optB88-vdW//rev-vdW-DF2 gives the reaction Ru(acac)2(CO)2(g) + 9 O2(g) → Ru(s) + 12 CO2(g) + 7 H2(g) (acac: acetylacetonate) (remark: this method missed its lab check, putting depositions too far uphill) a reaction energy (electronic) of -34.25 eV, a reaction Gibbs energy at 200 °C with all gaseous species at partial pressures of 1 bar of -40.47 eV, a reaction Gibbs energy at 300 °C with all gaseous species at partial pressures of 1 bar of -41.52 eV and a reaction Gibbs energy at 400 °C with all gaseous species at partial pressures of 1 bar of -42.59 eV.
r2SCAN+rVV10//rev-vdW-DF2 gives the reaction Rh(CH2CHCH2)(CO)2(g) + 5/2 chd(g) → Rh(s) + 5/2 C6H6(g) + CH3CHCH2(g) + 2 CO(g) + 2 H2(g) (chd: 1,3-cyclohexadiene) (remark: this method missed its lab check, putting depositions too far uphill) a reaction energy (electronic) of 0.37 eV, a reaction Gibbs energy at 200 °C with all gaseous species at partial pressures of 1 bar of -2.53 eV, a reaction Gibbs energy at 300 °C with all gaseous species at partial pressures of 1 bar of -3.03 eV and a reaction Gibbs energy at 400 °C with all gaseous species at partial pressures of 1 bar of -3.54 eV.
rev-vdW-DF2 predicts that the heterogeneous reaction Mo(PF3)6(gas) + 2 O3(gas) → Mo(solid) + 6 POF3(gas) (remark: this method missed its lab check, putting depositions too far uphill) has a reaction energy (electronic) of -16.19 eV, a reaction Gibbs energy at 200 °C with all gaseous species at partial pressures of 1 bar of -18.20 eV, a reaction Gibbs energy at 300 °C with all gaseous species at partial pressures of 1 bar of -18.61 eV and a reaction Gibbs energy at 400 °C with all gaseous species at partial pressures of 1 bar of -19.00 eV.